Calculated properties

According to r2SCAN, CoNi2Ga3Ge (#166) has a magnetization M of 0.0 μB per atom. According to r2SCAN, a neutral vacancy on the nitrogen sublattice (V_N) in KB4CN3 (#25) (N-rich chemical potentials) has a formation enthalpy of 7.1 eV. At the r2SCAN level, Ti3PbC2 (#194) shows a calculated Eg of 0.0 eV. According to r2SCAN+rVV10, CsCdHfPSe2 (Cmcm) has a magnetization M of 0.0 μB per atom. At the r2SCAN level, Sc3V11C12 (P-1) shows a formation enthalpy of -0.6 eV atom⁻¹. At the r2SCAN+rVV10 level, CaZr2N3 (Immm) shows a cell volume per atom of 13 Å³ per atom. At the r2SCAN+rVV10 level, ordered Ca2Sb0.5As0.5 (#107) shows a largest atom-resolved magnetic moment of 0.06 μ_B, a saturation magnetization of 0.00 T and an energy of the lowest non-ferromagnetic order relative to the ferromagnetic state of 24 meV per magnetic atom. According to r2SCAN, NaCuP2O6 (C2/c) has an energy gain upon hole self-trapping of 1.04 eV and a hole polaron level depth (ε_pol − E_VBM) of 1.99 eV. According to r2SCANh, Cu2MoO4 (#141) has a calculated Eg of 2.4 eV. According to r2SCAN+rVV10, Cd4ZnTe5 (R3m) has a formation enthalpy of -0.5 eV atom⁻¹. At the r2SCAN level, the (10-10) surface of LaCo2Al3 (P6/mmm) shows a γ_surf of 1.4 J/m^2. According to r2SCAN, La4CrHfRu2O12(010) (#14) has an E_vac − E_VBM of 3.8 eV. According to r2SCAN, Zr2TiSi2(100) (#127) has a work function of 3.7 eV. At the r2SCAN+rVV10 level, ordered Ga0.5Al0.5N(120) (#26) shows a γ_surf of 2.4 J/m^2. According to r2SCAN+U with 3 eV on Ti, the (010) surface of Ti10O13 (C2/m) (on: cation, u: Ti 3) has an Ead of CO on a metal(loid) cation of -1.20 eV, an Ead of H2O on a metal(loid) cation of -0.85 eV and a CO adsorption energy minus H2O adsorption energy on a metal/metalloid cation of -0.34 eV. At the r2SCAN level, Nb2Mo2O11 (#31) shows a formation enthalpy of -2.4 eV atom⁻¹.